amorphous Ga2O3 (a-Ga2O3), Ga atom (bonded to 4 O at 1.85 to 1.91 Å), no defects, quench #3; HSE06 on r2SCAN geometries (remark: such values missed their lab check; a learned potential made the glass); quadrupole coupling C_Q of ⁷¹Ga 33.4 MHz
low-density a-InGaZnO4 (ρ = 5.24 g/cm³), Ga atom (bonded to 4 O; 3.77 Å from the defect) at an O vacancy (charge +2; the missing O was bonded to 1 Ga and 3 Zn; nearest metals Zn at 1.8 Å, Ga at 2.0 Å, Zn at 2.8 Å, Zn at 2.8 Å and In at 3.5 Å); HSE06 on r2SCAN geometries (remark: such values missed their lab check; a learned potential made the glass; includes a lasting rearrangement of the glass); quadrupole coupling C_Q of ⁷¹Ga -18.1 MHz